Calculated properties

According to HSE, Ga on Si's site next to In on Si's site in diamond cubic Si in Fd-3m (net spin 0 μB at charge 0 and 1 μB at charge -1) (remark: such energies were too low in their lab check) has a vertical emission energy if radiative (electron capture at charge 0) of 0.23 eV, a vertical photoionization energy (electron release from charge -1) of 0.67 eV, a vertical emission energy if radiative (hole capture at charge -1) of 0.47 eV and a vertical photoionization energy (hole release from charge 0) of 0.91 eV.
According to HISS, Bi incorporated on the Zr sublattice in monoclinic ZrO2 (μ_tot(q = +1) = 0 μB, μ_tot(q = 0) = 1 μB) (remark: one charge is never the lowest (negative U); such values missed their lab check) has a vertical emission energy if radiative (electron capture at charge +1) of 2.14 eV and a vertical photoionization energy (electron release from charge 0) of 4.63 eV.
At the DD-r2SCAN level, Co incorporated on the Ti sublattice in rutile TiO2 in P4_2/mnm, no. 136 (spin magnetic moments of 1 and 2 μB in charge states 0 and -1, respectively, metastable in charge state -1) (remark: the same atoms are lower as another defect; a lower electronic state was found; depends on the cell's size; such values missed their lab check) shows a vertical emission energy if radiative (electron capture at charge 0) of 1.51 eV.
According to HISS, N incorporated on the C sublattice paired with a C monovacancy in 4H-SiC in P6_3mc, no. 186 (C_h–C_k site pair, M(q = 0) = 1 μ_B, M(q = -1) = 0 μ_B) (remark: such values missed their lab check) has a vertical emission energy if radiative (electron capture at charge 0) of 0.66 eV, a vertical photoionization energy (electron release from charge -1) of 1.80 eV, a vertical emission energy if radiative (hole capture at charge -1) of 1.89 eV and a vertical photoionization energy (hole release from charge 0) of 3.02 eV.